DFT results

1. surface-fluorinated α-Al2O3(0001), 10.2 F nm⁻², reaction Al(hfac)2* + F* + Hhfac(g) → Al(hfac)3* + HF(g) at a top Al atom (originally bonded to 3 F and 3 O), reconstructed surface, 1.37 nm² cell: r2SCAN+rVV10 (remark: not checked against measurements; a state may be metastable; crowded by its periodic images; the starting site has a lower form; the surface has many rebuilt forms, and lower ones may exist) energy of reaction for ligand uptake 0.69 eV
2. (100) surface of β-ZrF4, reaction Zr(CH3)* + F* + Al(CH3)3(g) → Zr(CH3)2* + AlF(CH3)2(g) at a top Zr atom (originally bonded to 6 F), cell area 1.54 nm²: RPBE//r2SCAN+rVV10 (remark: not checked against measurements) energy of reaction for ligand uptake 0.60 eV
3. uncovered monoclinic HfO2 (-111), reaction Hf(SCH3)* + CH3SH(g) → Hf(SCH3)2* + H* (on O) at a top Hf atom (originally bonded to 6 O), cell area 1.31 nm²: HSE06-D3(BJ)//r2SCAN+rVV10 (remark: not checked against measurements) energy of reaction for ligand uptake -1.55 eV
4. bare r-SnO2(110) (r = rutile), reaction Sn* + CH3COOH(g) → Sn(CH3COO)* + H* (on O) at a top Sn atom (originally bonded to 5 O), cell area 1.29 nm²: ωB97M-V//r2SCAN+rVV10 (remark: not checked against measurements; sensitive to the slab's thickness) energy of reaction for ligand uptake -3.30 eV
5. fluorinated β-Ga2O3(010), with 11.6 F per nm², reaction Ga* + TMEDA(g) → Ga(TMEDA)* (TMEDA = tetramethylethylenediamine) at a top Ga atom (originally bonded to 3 F and 2 O), 1.37 nm² cell: ωB97M-V//r2SCAN+rVV10 (remark: not checked against measurements; the surface is metastable, as it has a lower form) energy of reaction for ligand uptake -2.88 eV
6. bare r-TiO2(110) (r = rutile), reaction Ti* + CF3COOH(g) → Ti(CF3COO)* + H* (on O) at a top Ti atom (originally bonded to 5 O), cell area 1.15 nm²: rev-vdW-DF2//r2SCAN+rVV10 (remark: not checked against measurements; sensitive to the slab's thickness) energy of reaction for ligand uptake -1.95 eV
7. bare wurtzite ZnO(10-10), reaction ZnCl2* + NH3(g) → ZnCl2(NH3)* at a top Zn atom (originally bonded to 3 O), 1.34 nm² cell: HSE06-D3(BJ)//r2SCAN+rVV10 (remark: not checked against measurements; a state may be metastable) energy of reaction for ligand uptake -1.20 eV
8. amorphous form of AlF3, reaction Al(C2H5)2* + F* + Zn(C2H5)2(g) → Al(C2H5)3* + ZnF(C2H5)(g) at a top Al atom (originally bonded to 5 F), cell area 1.39 nm²: r2SCAN+rVV10 (remark: not checked against measurements; a state may be metastable; one site of one small amorphous model) energy of reaction for ligand uptake 1.88 eV
9. GaN(0001), with three Cl for every four top Ga atoms, reaction Ga(hfac)* + Cl* + Hhfac(g) → Ga(hfac)2* + HCl(g) at a top Ga atom (originally bonded to 3 N and 2 Cl), cell area 1.05 nm²: HSE06-D3(BJ)//r2SCAN+rVV10 (remark: not checked against measurements; a state may be metastable; crowded by its periodic images; the polar slab has an unscreened field) energy of reaction for ligand uptake 3.26 eV
10. CuCl2(001), reaction Cu* + NMe3(g) → Cu(NMe3)* at a top Cu atom (originally bonded to 4 Cl), cell area 1.67 nm²: RPBE//r2SCAN+rVV10 (remark: not checked against measurements; a lower magnetic state may exist; a state may be metastable; its electronic state is in doubt) energy of reaction for ligand uptake 0.35 eV
11. LaF3(0001), reaction La(OiPr)* + F* + iPrOH(g) → La(OiPr)2* + HF(g) at a top La atom (originally bonded to 9 F), cell area 1.33 nm²: RPBE//r2SCAN+rVV10 (remark: not checked against measurements) energy of reaction for ligand uptake 1.13 eV
12. fluorinated monoclinic HfO2(-111), with 18.3 F per nm², reaction HfBr* + F* + SiBr4(g) → HfBr2* + SiFBr3(g) at a top Hf atom (originally bonded to already come out onto the surface, 6.3 Å from its site, and has 6 F), in a rebuilt form of the surface, 1.31 nm² cell: RPBE//r2SCAN+rVV10 (remark: not checked against measurements; the surface has many rebuilt forms, and lower ones may exist; the surface is metastable, as it has a lower form) energy of reaction for ligand uptake -0.06 eV